DFT results

## ZnTe (110) on a cubic HfO$_{2}$ (110) substrate
r2SCAN+rVV10 results
work of separation: 0.79 J/m²
shortest film–substrate distance: 1.85 Å
interface dipole potential: 1.45 eV

## Sn (110) on a GaGeTe (0001) substrate
r2SCAN+rVV10 results
shortest film–substrate distance: 3.72 Å
interface dipole potential: 0.23 eV